Simulation summary

LAK on r²SCAN geometries gives an O atom (bonded to 3 Ga and 1 Zn; 3.89 Å from the defect) at interstitial H (charge -1; as H on metal; nearest metals Ga at 1.5 Å, Ga at 2.7 Å, Ga at 2.8 Å, Ga at 3.2 Å and Zn at 3.4 Å) in amorphous Ga-Zn-O with Ga:Zn = 5:1 (remark: such values missed their lab check; a learned potential made the glass; usually not the lowest form at this charge; the sign means little, as η is near 1) a nuclear quadrupole coupling constant C_Q of ¹⁷O of 2.33 MHz.

HSE06 on r²SCAN geometries gives an O atom (bonded to 3 Ga; 2.42 Å from the defect) at interstitial H (charge +1; as a hydroxyl; nearest metals Ga at 2.4 Å, In at 2.6 Å, Ga at 2.7 Å, In at 2.7 Å and Ga at 2.8 Å) in amorphous In-Ga-O with In:Ga = 2:1 (remark: such values missed their lab check; a learned potential made the glass) a nuclear quadrupole coupling constant C_Q of ¹⁷O of 5.53 MHz.

LAK on r²SCAN geometries gives an O atom (bonded to 1 In and 2 Ga; to 3 Ga without the defect; 1.77 Å from the defect) at an O vacancy (charge +2; the missing O was bonded to 1 In, 2 Ga and 1 Zn; nearest metals In at 2.2 Å, Ga at 2.3 Å, Ga at 2.3 Å, Zn at 2.4 Å and Ga at 3.2 Å) in amorphous indium gallium zinc oxide with an atomic ratio of In:Ga:Zn = 1:2:1 (remark: such values missed their lab check; a learned potential made the glass; includes a lasting rearrangement of the glass) a nuclear quadrupole coupling constant C_Q of ¹⁷O of 5.57 MHz.

LAK on r²SCAN geometries gives an O atom (bonded to 2 In and 1 Ga at 1.81 to 2.13 Å) in amorphous indium gallium zinc oxide with an atomic ratio of In:Ga:Zn = 5:1:6 (quenched structure 6, no defects) (remark: such values missed their lab check; a learned potential made the glass) a nuclear quadrupole coupling constant C_Q of ¹⁷O of 4.31 MHz.

LAK on r²SCAN geometries gives an O atom (bonded to 4 Zn; 3.02 Å from the defect) at an O vacancy with one H 3.7 Å away (charge -1; as H on metal; the missing O was bonded to 4 Zn; the metals nearest to the vacant site are Zn at 1.3 Å, Zn at 1.7 Å, Zn at 1.7 Å, Zn at 2.8 Å and In at 3.3 Å) in amorphous In-Zn-O with In:Zn = 1:3 (remark: such values missed their lab check; a learned potential made the glass; it may ionize in a larger cell; metals trap two of the electrons, and in HSE06 such forms are almost never as stable as charge +1; includes a lasting rearrangement of the glass) a nuclear quadrupole coupling constant C_Q of ¹⁷O of 2.54 MHz.

LAK on r²SCAN geometries gives an O atom (bonded to 1 Ga and 2 Zn; 3.52 Å from the defect) at interstitial H (charge -1; as a hydroxyl; nearest metals Ga at 2.4 Å, Zn at 2.7 Å, Ga at 2.8 Å, Ga at 3.0 Å and Ga at 3.0 Å) in amorphous Ga-Zn-O with Ga:Zn = 2:1 (remark: such values missed their lab check; a learned potential made the glass; metals trap two of the electrons) a nuclear quadrupole coupling constant C_Q of ¹⁷O of 4.37 MHz.

HSE06 on r²SCAN geometries gives an O atom (bonded to 2 In and 1 Zn; 3.42 Å from the defect) at an O vacancy holding one H (charge -1; as H on metal; the missing O was bonded to 1 In and 3 Zn; nearest metals Zn at 1.9 Å, Zn at 2.0 Å, Zn at 2.1 Å, In at 2.6 Å and Zn at 3.1 Å) in amorphous In-Zn-O with In:Zn = 1:5 (remark: such values missed their lab check; a learned potential made the glass; metals trap two of the electrons, and in HSE06 such forms are almost never as stable as charge +1) a nuclear quadrupole coupling constant C_Q of ¹⁷O of 5.61 MHz.

HSE06 on r²SCAN geometries gives an O atom (bonded to 3 Ga; 2.70 Å from the defect) at an O vacancy holding two H (charge 0; as two H on metals; the missing O was bonded to 3 Ga; nearest metals Ga at 1.9 Å, Ga at 2.0 Å, Ga at 2.1 Å, Ga at 3.7 Å and Ga at 3.9 Å) in amorphous In-Ga-O with In:Ga = 1:5 (remark: such values missed their lab check; a learned potential made the glass) a nuclear quadrupole coupling constant C_Q of ¹⁷O of 6.16 MHz.

LAK on r²SCAN geometries predicts that an O atom (bonded to 3 Zn at 1.91 to 1.95 Å) in amorphous Ga-Zn-O with Ga:Zn = 1:2 (quenched structure 4, no defects) (remark: such values missed their lab check; a learned potential made the glass) has a nuclear quadrupole coupling constant C_Q of ¹⁷O of 2.40 MHz.

LAK on r²SCAN geometries gives an O atom (bonded to 1 In and 2 Ga; 2.79 Å from the defect) at interstitial H (charge +1; as a hydroxyl; nearest metals Ga at 2.5 Å, In at 2.6 Å, In at 2.8 Å, In at 2.8 Å and In at 3.1 Å) in amorphous indium gallium zinc oxide with an atomic ratio of In:Ga:Zn = 2:3:1 (remark: such values missed their lab check; a learned potential made the glass) a nuclear quadrupole coupling constant C_Q of ¹⁷O of 4.66 MHz.

LAK on r²SCAN geometries gives an O atom (bonded to 3 In and 1 Zn at 1.89 to 2.25 Å) in amorphous indium gallium zinc oxide with an atomic ratio of In:Ga:Zn = 3:1:1 (quenched structure 5, no defects) (remark: such values missed their lab check; a learned potential made the glass) a nuclear quadrupole coupling constant C_Q of ¹⁷O of 1.48 MHz.

LAK on r²SCAN geometries gives an O atom (bonded to 2 In and 2 Zn; 3.93 Å from the defect) at an O vacancy (charge +2; the missing O was bonded to 2 In and 1 Zn; nearest metals Zn at 2.3 Å, In at 2.3 Å, In at 2.8 Å, In at 3.1 Å and In at 3.2 Å) in amorphous indium gallium zinc oxide with an atomic ratio of In:Ga:Zn = 2:1:3 (remark: such values missed their lab check; a learned potential made the glass) a nuclear quadrupole coupling constant C_Q of ¹⁷O of 3.13 MHz.